crystal, space group, case, theory, remark, result
(001)-oriented cubic Na₃NbSe₄ surface, #217, 18.4 Å slab, TASK, -, EA 3.97 eV
tetragonal YNb₂Pd₉, #123, "neutral vacancy on the Pd sublattice (VPd) (site 2 of 4), 24-atom host supercell, chemical potentials taken from the elemental phases", HSE06, doubtful: it includes the strain energy of another functional's geometry, formation energy 2.22 eV
hexagonal AgCuFe₂O₄, #187, "neutral vacancy on the O sublattice (VO) (3-fold site), supercell of 32 atoms", r2SCAN+rVV10, -, theoretical largest energy gap near the Fermi level 0.246 eV; theoretical ε(lowest unoccupied) − ε(highest occupied) 0.045 eV
Cu2SnS3, Cmc21, "(110) surface, 11.4 Å film", MS1, -, EA 4.60 eV
cubic NaIn₂GaF₆, #225, "neutral Ga on the Na site (GaNa), 40-atom host supercell, chemical potentials taken from the elemental phases", PET-OMat-S (machine-learned potential), -, formation energy 3.06 eV
triclinic Ga₄Al₄NP₇, #1, "In-for-Ga substitution (InGa) (site 1 of 4), 1/8 substitution", HSE06, -, theoretical largest energy gap near the Fermi level 0.930 eV; theoretical ε(lowest unoccupied) − ε(highest occupied) 0.930 eV
tetragonal Ag₂Cu₃, #129, "Mg-for-Ag substitution (MgAg) (13-fold site), 1/16 substitution", r2SCAN+rVV10, -, "near-Fermi-level density of states (DOS, window half-width ≈ 0.4 eV) 0.283 states/eV per atom"
Ca2Zn3Ge, Pmc21, "(110) surface, 3.8 Å film", LDA, -, "near-Fermi-level density of states (DOS, window half-width ≈ 0.2 eV) 0.935 states/eV per atom"